DFT results

With rSCAN, we obtain for Os2TiSi (Fm-3m) a formation enthalpy of -0.7 eV atom⁻¹.